Cs2RbNbOF5 (I4mm), +1% biaxial strain in the (100) plane; r2SCAN meta-GGA; lattice constant c: 9.444 Å; density: 4.385 g/cm³; mean distance to the nearest neighbour: 2.313 Å; shortest distance from O to its first shell of neighbours: 1.783 Å; longest distance from O to its first shell of neighbours: 1.783 Å; strain normal to the (100) plane: -0.970 %
orthorhombic MgVO3 (Cmcm, #63), -3% (010) biaxial strain, out-of-plane dimension fixed; DFT (PBEsol); reflectance at 589 nm: 9.065 %; refractive index at 589 nm: 1.799; extinction coefficient at 589 nm: 0.282; refractive index at 193 nm: 2.021; extinction coefficient at 193 nm: 1.031